Simulation summary

ordered In$_{0.25}$Ga$_{0.75}$Se (P3m1, no. 156), neutral selenium vacancy defect (site 4 of 4), 32-atom cell, from the pure elements by r2SCAN (remark: doubtful: it includes the strain energy of another functional's geometry) => defect formation energy 3.34 eV
LiMg14Zr (Amm2), neutral Mg vacancy (site 2 of 7), 32-atom cell, from the pure elements by PBEsol => defect formation energy 0.94 eV
Hf$_{3}$Ti$_{3}$N$_{4}$O$_{6}$ (Cm, no. 8), neutral hafnium vacancy defect (site 1 of 3), 48-atom cell, from the pure elements by SevenNet-l3i5 (machine-learned potential) => defect formation energy 10.54 eV
PbGeSi$_{14}$ (P$\bar{4}$2m, no. 111), neutral germanium interstitial, 32-atom cell, from the pure elements by PBEsol => defect formation energy 2.17 eV